First-principles data

| Compound | Space group | System | Theory | Remark | Result |
|---|---|---|---|---|---|
| Ni₃CuAl₂ intermetallic | P4/mmm, No. 123 | - | vdW-DF-cx | doubtful: it includes the strain energy of another functional's geometry | heat of formation -0.5 eV atom⁻¹ |
| YPtAg | - | (010) film, about 14 Å thick (on the ordered crystal's own axes) | TM | - | DOS near EF (about ±0.2 eV) 0.493 states/eV per atom |